{"formula": "ZnGa2AsPO7", "sg": "R3", "xc": "DFT-PBEsol", "remark": "doubtful", "directionally averaged hole effective mass (harmonic mean) [m_e]": 5.466}
{"formula": "K5H4Cl", "sg": "R-3m", "xc": "vdW-DF3-opt2", "remark": "doubtful", "directionally averaged hole effective mass (harmonic mean) [m_e]": 2.409}
{"formula": "Mg3Al2SiO8", "sg": "Cm", "case": "biaxial ε∥ = -0.5%, (010) plane", "xc": "HLE16", "remark": "doubtful", "directionally averaged hole effective mass (harmonic mean) [m_e]": 3.596}
{"formula": "SrWO4", "sg": "P2/c", "xc": "DFT-PBEsol", "directionally averaged hole effective mass (harmonic mean) [m_e]": 1.807}
{"formula": "SNF3", "sg": "Pnma", "case": "at 2 GPa", "xc": "v2-sregTM", "directionally averaged hole effective mass (harmonic mean) [m_e]": 2.643}
{"formula": "Sc4Sb2Se9", "sg": "Cm", "xc": "DFT (LDA)", "directionally averaged hole effective mass (harmonic mean) [m_e]": 0.804}
{"formula": "LiCaLuF6", "sg": "P3", "case": "+0.8% [1-100] uniaxial strain", "xc": "DFT-PBEsol", "remark": "doubtful", "directionally averaged hole effective mass (harmonic mean) [m_e]": 9.163}
{"formula": "Mg4Zn3CdSe8", "sg": "C2", "case": "[001] axis strained by +4.5%, remaining dimensions unchanged", "xc": "DFT-PBEsol", "directionally averaged hole effective mass (harmonic mean) [m_e]": 0.367, "ΔE vs. the undeformed cell [meV per atom]": 12.14, "uniaxial stress σ (positive in tension) [GPa]": 3.484}
{"formula": "titanite-type CaGe2O5", "sg": "C2/c", "xc": "DFT-r2SCAN", "directionally averaged hole effective mass (harmonic mean) [m_e]": 2.658}
{"formula": "Sr4Zr3O10", "sg": "I4/mmm", "case": "+2% [100] uniaxial strain", "xc": "DFT-PBEsol", "directionally averaged hole effective mass (harmonic mean) [m_e]": 1.419, "ΔE vs. the undeformed cell [meV per atom]": 4.508, "uniaxial stress σ (positive in tension) [GPa]": 5.008}
{"formula": "InGaS2", "sg": "P3m1", "xc": "r2SCAN+D3(BJ)", "directionally averaged hole effective mass (harmonic mean) [m_e]": 0.403, "G_VRH [GPa]": 18.85, "modulus of elasticity (Hill average) [GPa]": 47.50, "elastic tensor component C11 [GPa]": 96.63, "elastic tensor component C12 [GPa]": 31.83}
{"formula": "C10H6As4Se4", "sg": "Fmmm", "xc": "SCAN+rVV10", "directionally averaged hole effective mass (harmonic mean) [m_e]": 0.641}
{"formula": "Mg4HgPbSe4Te2", "sg": "Cm", "case": "+3% biaxial (010) strain at constant perpendicular cell length", "xc": "DFT-r2SCAN", "directionally averaged hole effective mass (harmonic mean) [m_e]": 0.924, "ΔE vs. the undeformed cell [meV per atom]": 14.10, "⟨σ∥⟩ (tension positive) [GPa]": 2.351}
{"formula": "TlAsP2S6", "sg": "P21", "xc": "DFT-r2SCAN", "directionally averaged hole effective mass (harmonic mean) [m_e]": 2.121}
{"formula": "PbTa2O6", "sg": "P4/mmm", "xc": "HLE17", "directionally averaged hole effective mass (harmonic mean) [m_e]": 1.244}
{"formula": "Ga4AlAsP4", "sg": "Imm2", "case": "+4.5% shear strain between [100] and [010]", "xc": "SCAN+rVV10", "directionally averaged hole effective mass (harmonic mean) [m_e]": 0.228}